First-principles data

monoclinic ordered GeSe0.5S0.5 (P21/m) by r2SCAN+rVV10 -> modulus of rigidity (G) 22 GPa, Young's modulus 52 GPa
TlCuHfTe3 (P21/m) by HSE06 -> computed Eg^dir 0.83 eV
monoclinic IrSiS (P21/c) by HSE06 -> ΔHf -0.7 eV per atom
BaCuScS3 (Cmcm) by r2SCAN -> κph,a (300 K, r2SCAN BTE) 4.31 W m-1 K-1, lattice thermal conductivity along the b axis at 300 K (BTE, r2SCAN) 2.37 W m-1 K-1, κph ∥ c (300 K, BTE, r2SCAN) 2.76 W m-1 K-1, phonon mean free path at which the normalized cumulative κL reaches 0.5 (BTE with r2SCAN, T = 300 K) 16.8 nm, κL (avg., isotopically pure, 300 K, r2SCAN-BTE) 3.17 W m-1 K-1, four-phonon contribution to the total scattering rate of heat-carrying phonons at 300 K (BTE, r2SCAN) 9.0 %
cubic CsTlBr3(110) surface (Fm-3m) by r2SCAN+rVV10 -> surface formation energy 0.2 J m⁻²
tetragonal PbGe4Si3 (I-42m) by r2SCAN+rVV10 -> magnetization M 0.0 μB/atom
β-diantimony tetroxide(11-1) surface (C2/c) by r2SCAN+rVV10 -> surface formation energy 0.9 J m⁻²
monoclinic CsInSb4 (C2), temperature: 600, bands: hse06, carriers: electrons, doping: 19 by strained cells' levels (r2SCAN, without spin-orbit coupling) -> deformation potential constant E1 for electrons 1.9 eV
anatase hafnia by r2SCAN -> maximum phonon frequency ω_max at the Gamma point (no NAC) 655 cm⁻¹, wavenumber of the most intense Raman band in the 120–400 cm⁻¹ region 225 cm⁻¹, differential Raman cross-section per unit volume of the most intense peak between 120 and 400 cm⁻¹ 34.9 10⁻⁹ per cm and steradian, area of the dominant Raman band in the 120–400 cm⁻¹ window normalised to the whole-spectrum area 7 %, differential Raman cross-section per unit volume summed over all non-LO lines between 120 and 400 cm⁻¹ 51.5 10⁻⁹ per cm and steradian; vs experiment: HfO2 (monoclinic, P21/c): highest zone-centre phonon 774 cm⁻¹ (highest Raman-active mode, Raman spectroscopy)
Ta6PtAl (Pm-3), (111) surface by r2SCAN -> vacuum work function 4.1 eV
monoclinic TaO(AsO4) (Cc) by r2SCAN -> modulus of rigidity (G) 48 GPa, Young's modulus 116 GPa
cubic Be4SiP4(110) surface (P-43m) by r2SCAN -> surface formation energy 0.7 J m⁻²